LaTaO4 (I41/a), (001) surface, 8.6 Å film | PBEsol | ionization potential 6.81 eV
FeCo8S8 (Fm-3m), neutral Co vacancy, 34-atom cell, from the pure elements | r2SCAN | formation energy 0.60 eV
Li2SiO3 (Cmc21), (110) surface, 14.0 Å film | PBEsol | ionization potential 5.86 eV
Pb3SSeTe (P3m1), Br substituting for Se (site 2 of 2), 1 in 6 | PBEsol | substitution energy -0.13 eV
Ti3FeRu5Si3 (Imm2) | r2SCAN (remark: doubtful: the gap is so narrow that the bands may be inverted) | mean electron effective mass 0.45 electron masses
LaCr6S8 (R-3) | EV93 | density of states within about 0.4 eV of the Fermi level 0.535 states/eV per atom
Zr4NbZn3 (P4/mmm), Cr substituting for Nb, 1 in 4 | r2SCAN (remark: doubtful: a missing or small moment may come from starting with too little spin, or none) | substitution energy 0.53 eV
YRuPdSi2 (I-4m2), Zn substituting for Si, 1 in 10 | r2SCAN+SOC | density of states within about 0.4 eV of the Fermi level 0.411 states/eV per atom
Sc3Pt2Sn3 (P-62m), (10-10) surface plane, 12.8 Å film | r2SCAN | surface energy 1.41 J/m²
K2NaInP2 (C2/c), S substituting for P, 1 in 8 | HSE06 (remark: doubtful: the moment doesn't fit the electron count, so bands are partly filled on this k-mesh) | calculated widest gap near the Fermi level 1.461 eV | calculated gap between filled and empty levels 0.000 eV | net spin moment of the cell 0.750 μB | largest spin moment on one atom 0.125 μB
Ti2VMo5N4 (Pmm2), neutral Ti-on-Mo antisite (site 1 of 5), 24-atom cell, from the pure elements | LDA (remark: doubtful: it includes the strain energy of another functional's geometry) | formation energy -1.60 eV
Zr4SnC2Sb (P-6m2), (11-20) surface plane, 8.4 Å film | PET-OMat-S (machine-learned potential) | surface energy 1.69 J/m²